the gas-phase dissociative electron attachment e⁻ + Al(vinyl)2 → Al(vinyl) + C2H3⁻ by ωB97M-V//ωB97X-D3(BJ) (remark: not checked against measurements) -> reaction threshold energy from thermochemistry at 0 K 1.40 eV
gas-phase dissociative electron attachment e⁻ + SiMe2(OEt) → SiMe(OEt) + CH3⁻ by CCSD(T)//ωB97X-D3(BJ) (remark: not checked against measurements) -> reaction threshold energy from thermochemistry at 0 K 2.10 eV
gas-phase dissociative electron attachment e⁻ + AlCl2(dmae) → AlCl2 + dmae⁻, dmae: 2-dimethylaminoethoxo by r²SCAN-D4//ωB97X-D3(BJ) (remark: not checked against measurements) -> reaction threshold energy from thermochemistry at 0 K 4.16 eV
the gas-phase dissociative electron attachment e⁻ + RuH2F → RuH2⁻ + F by CCSD(T)//ωB97X-D3(BJ) (remark: not checked against measurements; a species has a lower, rearranged form) -> reaction threshold energy from thermochemistry at 0 K 3.10 eV
the gas-phase dissociative ionization e⁻ + InEtCl2 → InCl2⁺ + C2H5 + 2 e⁻ by PBE0-D3(BJ)//ωB97X-D3(BJ) (remark: not checked against measurements) -> reaction threshold energy from thermochemistry at 0 K 10.51 eV
gas-phase dissociative electron attachment e⁻ + GeH3(OSiMe3) → GeH3 + OSiMe3⁻ by ωB97M-V//ωB97X-D3(BJ) (remark: not checked against measurements) -> reaction threshold energy from thermochemistry at 0 K 1.49 eV
gas-phase dissociative ionization e⁻ + AlCl(OSiMe3) → AlCl + OSiMe3⁺ (rearranged) + 2 e⁻ by B2GP-PLYP-D3(BJ)//ωB97X-D3(BJ) (remark: not checked against measurements) -> reaction threshold energy from thermochemistry at 0 K 9.70 eV
dissociative electron attachment to gas-phase CHI<sub>2</sub> yielding CHI⁻ + I by PBE0-D3(BJ)//ωB97X-D3(BJ) (remark: not checked against measurements) -> reaction threshold energy from thermochemistry at 0 K 0.91 eV
the gas-phase dissociative ionization e⁻ + WO(OMe)2 → W(OMe)2 + O⁺ + 2 e⁻ by CCSD(T)//ωB97X-D3(BJ) (remark: not checked against measurements; a ground state's spin is unsure) -> reaction threshold energy from thermochemistry at 0 K 20.97 eV
dissociative ionization of gas-phase GeCl<sub>2</sub>I by electron impact to give GeClI⁺ + Cl + 2e⁻ by B2GP-PLYP-D3(BJ)//ωB97X-D3(BJ) (remark: not checked against measurements) -> reaction threshold energy from thermochemistry at 0 K 11.44 eV
gas-phase dissociative electron attachment e⁻ + isoprene → CH3C(CH2)CHCH + H⁻, parent molecule: 2-methyl-1,3-butadiene by CCSD(T)//ωB97X-D3(BJ) (remark: not checked against measurements) -> reaction threshold energy from thermochemistry at 0 K 4.01 eV
gas-phase dissociative ionization e⁻ + GeH3(NHMe) → GeH3⁺ + NHMe + 2 e⁻ by CCSD(T)//ωB97X-D3(BJ) (remark: not checked against measurements) -> reaction threshold energy from thermochemistry at 0 K 11.28 eV